Crystal, Symmetry, System, Method, Result
ordered Ga₂.₅Al₀.₅NAs₂, Cm, -1.5% uniaxial strain along [001], PBEsol, E_strained − E_unstrained 1.968 meV atom⁻¹; uniaxial stress (tension positive) -2.157 GPa
CuNpPO, P4/nmm, +1.6% uniaxial strain along [001], PET-OMat-S (machine-learned potential), E_strained − E_unstrained 1.347 meV atom⁻¹; uniaxial stress (tension positive) 1.975 GPa
Sr3LiPd3, Cmcm, +5.4% shear strain between [010] and [100], SevenNet-l3i5 (machine-learned potential), E_strained − E_unstrained 4.077 meV atom⁻¹; τ 0.929 GPa
SnGa₂MgN₄, Pmm2, -3.6% uniaxial strain along [010], SevenNet-l3i5 (machine-learned potential), E_strained − E_unstrained 10.79 meV atom⁻¹; uniaxial stress (tension positive) -7.507 GPa
AlNi₄Y₂Si₃, P4̄m2, "+1.6% biaxial strain in the (001) plane, other dimensions held", PBEsol, "E_strained − E_unstrained 6.798 meV atom⁻¹; average in-plane normal stress (+ tensile, − compressive) 4.595 GPa"
Mo₃S₄Te₂, P3m1, "-3% biaxial strain in the (0001) plane, other dimensions held", r²SCAN+D3(BJ), "E_strained − E_unstrained 30.85 meV atom⁻¹; average in-plane normal stress (+ tensile, − compressive) -8.271 GPa"
La2AsN, P4/mmm, +2.4% uniaxial strain along [110], PBEsol+D3, E_strained − E_unstrained 6.914 meV atom⁻¹; uniaxial stress (tension positive) 3.923 GPa
delafossite CuGaO2, R-3m, +1.12% shear strain between [1-100] and [0001], PBEsol+D3, E_strained − E_unstrained 0.107 meV atom⁻¹; τ 0.261 GPa